Calculations on BaIrPtS6 (#149) with SevenNet-0 (machine-learned potential) yield a mean atomic volume of 25 Å³ per atom.
Calculations on a (11-20) slab of Ag2SeSrTe (#156) (4.5-Å-thick slab) with DFT-HSE06 yield a calculated min. direct gap of 2.256 eV.
Calculations on AsIrZr (#187) with DFT (LDA) (remark: doubtful: it includes the strain energy of another functional's geometry) yield a formation energy per atom of -0.8 eV per atom.
With DD-RSH-CAM, we obtain for Co incorporated on the P sublattice in Ag3PS4 (#31) (1 out of 4) a calculated energy of the lowest unoccupied state relative to the highest occupied state of 1.270 eV.
Calculations on a (110) slab of CuMg4O5 (#139) (8.4-Å-thick slab) with DFT-PBEsol yield a near-Fermi-level density of states (DOS, window half-width ≈ 0.2 eV) of 0.211 states/eV per atom, a spin polarization near the Fermi level of -40.61 % and a largest local spin magnetic moment μ_spin of 0.619 μB.
With r²SCAN+D3(BJ), we obtain for In3GaS4 (Pm) a calculated maximum gap around the Fermi energy of 2.236 eV and a calculated energy of the lowest unoccupied state relative to the highest occupied state of 2.236 eV.
Calculations on a neutral Au-on-In antisite (11-fold site) in Au4BaIn6 (#187) (33-atom simulation cell) with DFT-PBEsol yield a near-Fermi-level density of states (DOS, window half-width ≈ 0.4 eV) of 0.366 states/eV per atom.
With PET-OMat-S (machine-learned potential), we obtain for BeZnS2 (Pmn21) a mean atomic volume of 17 Å³ per atom.